Calculated properties

Calculations on the reaction Y-O + NH3 → Y-NH2 + H-O of one molecule with one Y-O bond in amorphous Y$_{2}$O$_{3}$ network (at one 2.33 Å bond picked for a low product, with the attacked Y bonded to 7 O, and the leaving O to 4 Y at angles of 103°, 132° and 139° to the bond, with the molecule beside it, before it reacts) with r²SCAN+rVV10 (remark: a learned potential made the glass; other bonds change too) yield a Bader atomic charge Q of the attacked yttrium centre of 2.19 e, a Bader charge on the leaving O atom of -1.43 e, a QTAIM charge of the molecule's N atom of -1.43 e and a partial charge (Bader) on the transferred H of 0.43 e.